compound	system	theory	remark	result
atomic H coadsorbed with 5.0 preadsorbed P atoms per nm² on Ir(111)	in-plane cell area 1.61 nm²	rev-vdW-DF2	this method missed its lab check on clean surfaces	energy of formation from H2(g) -0.40 eV
Rh(C2H4)2Cp adsorbed on Rh(211) precovered with 15.7 H per nm²	in-plane cell area 1.78 nm²	RPBE//rev-vdW-DF2	the same calculation in rev-vdW-DF2 missed its lab check on clean surfaces	formation energy (against Rh(C2H4)2Cp(g)) 0.81 eV
Ta(CH3OH)(CH3O)(NH2) adsorbed on the N-terminated (10-11) surface of ε-TaN	-	RPBE//rev-vdW-DF2	the same calculation in rev-vdW-DF2 missed its lab check	energy of formation from Ta(s), CH4(g), H2O(g), NH3(g) and H2(g) 0.03 eV
Mo(CH3C(O)CC(CH3)O)(acac) adsorbed on Mo(110)	acac: acetylacetonate	rev-vdW-DF2	this method missed its lab check	reaction energy to form it from solid molybdenum and gaseous CH4, H2O and H2 5.49 eV